DFT results

formula & space group & system & theory & result \\
\hline
TiMnCo$_{2}$ & No. 225 & on the lattice of Co2MnGa & PBE & average distance from each atom to its closest neighbor 2.475 Å; average distance from the Ti site to its 8 nearest neighbors 2.475 Å \\
BaCu3Ga4 & P4/mmm & +1.5% biaxial strain in the (001) plane, other dimensions held & PBE & average distance from each atom to its closest neighbor 2.696 Å; shortest Ga–X distance (X in the first shell) 2.596 Å; maximum first-shell bond length around gallium 3.110 Å \\
FeMnW$_{2}$ & No. 123 & on the lattice of V2MnFe & PBE & average distance from each atom to its closest neighbor 2.486 Å; average distance from the W site to its 8 nearest neighbors 2.487 Å \\
zincblende gallium bismide & No. 216 & +1% uniaxial strain along [110], other dimensions held & PBEsol & average distance from each atom to its closest neighbor 2.746 Å; shortest Bi–X distance (X in the first shell) 2.746 Å; maximum first-shell bond length around bismuth 2.751 Å \\